Simulation summary

crystal & functional & remark & result \\
\hline
the reaction RhCl(PF3)* → Rh(PF3)* + Cl* on Al/Rh-terminated RhAl(110) & rev-vdW-DF2 & this method missed its lab check; the saddle has no imaginary mode on a rigid slab & ETS − EIS, with the adsorbed reactant as initial state 0.35 eV \\
Al(N(CH3)2)F2* → AlF2* + N(CH3)2* on NiAl(110) (mixed Al/Ni termination) & optB88-vdW//rev-vdW-DF2 & the same calculation in rev-vdW-DF2 missed its lab check & ETS − EIS, with the adsorbed reactant as initial state 0.99 eV; ETS relative to the gas-phase reactant -1.38 eV \\